{"formula": "amorphous SiO2 with 4.1 OH per nm²", "case": "Si atom (in a molecule with no bond to the surface; bonded to O and 3 C) of intact adsorbed SiMe3(OEt), coverage 0.69 per nm²", "xc": "r²SCAN+rVV10", "remark": "one small patch, and a learned potential made the glass; the surface is metastable, as it has a lower form", "bond length Si-O [Å]": 1.69, "bond length Si-C [Å]": 1.86, "height above the adsorbate-free surface's top heavy atom [Å]": 0.1}
{"formula": "Si(100)-(2×1), with one OH and one H on each dimer, and every OH on the same side of the row", "case": "surface Si atom (bonded to O and 2 Si, and to O of the adsorbate; 1.4 Å below the adsorbate-free surface's top heavy atom) beside reacted hexafluoroacetylacetone (enol) (inserted into a surface Si-Si bond), coverage 0.85 per nm²", "xc": "r²SCAN+rVV10", "remark": "other products may be lower", "bond length Si-O [Å]": 1.65, "shortest bond length Si-Si [Å]": 2.35, "longest bond length Si-Si [Å]": 2.37, "bond length Si-O (to the adsorbate) [Å]": 1.67}
{"formula": "hydroxylated α-Al2O3(0001), with 15.3 bridging OH per nm²", "case": "Si atom (in C2H7OSi; bonded to O and 2 C, and to O of the surface) of the adsorbed product of the step O-SiMe2(NMe2)* + H2O → O-SiMe2(OH)* + HNMe2 (earlier: SiMe2(NMe2)2 binds at O-H and loses NMe2 as HNMe2), coverage 0.73 per nm²", "xc": "r²SCAN+rVV10", "remark": "the product may have lower forms", "bond length Si-O [Å]": 1.66, "shortest bond length Si-C [Å]": 1.86, "longest bond length Si-C [Å]": 1.87, "bond length Si-O (to the surface) [Å]": 1.65, "height above the adsorbate-free surface's top heavy atom [Å]": 1.8}
{"formula": "bare RuAl(110) surface", "case": "Si atom (bonded to O and 3 C) of intact adsorbed SiMe3(OMe), surface coverage 1.00 nm⁻²", "xc": "r²SCAN+rVV10", "remark": "at best metastable, as a reacted form is lower", "bond length Si-O [Å]": 1.70, "shortest bond length Si-C [Å]": 1.86, "longest bond length Si-C [Å]": 1.87, "height above the adsorbate-free surface's top heavy atom [Å]": 3.6}
{"formula": "gaseous dimethoxydimethylsilane (SiMe2(OMe)2)", "case": "Si atom (bonded to 2 O and 2 C), isolated gas-phase molecule", "xc": "r²SCAN+rVV10", "bond length Si-O [Å]": 1.65, "bond length Si-C [Å]": 1.85}
{"formula": "monoclinic HfO2", "sg": "P2_1/c", "case": "Si_Hf–Cu_i pair, charge state +1, C1 symmetry", "xc": "PBEsol at r²SCAN's lattice", "remark": "the structure may be metastable in r2SCAN", "bond length Si-O (the shortest at the defect) [Å]": 1.679}